DFT results

| Formula | Case | Method | Remark | Overall reaction energy per atom removed [eV] |
|---|---|---|---|---|
| fluorinated α-Al<sub>2</sub>O<sub>3</sub>(0001) with 10.2 F/nm² | reaction Al* + 3 F* + 3 Hhfac(g) → Al vacancy + Al(hfac)3(g) + 3 HF(g) at a top Al atom (originally bonded to 3 F and 3 O), restructured surface, 1.37 nm² supercell | rev-vdW-DF2//r2SCAN+rVV10 | r2SCAN+rVV10 missed its lab check on which materials etch; the starting site has a lower form; the surface has many rebuilt forms, and lower ones may exist | 2.81 |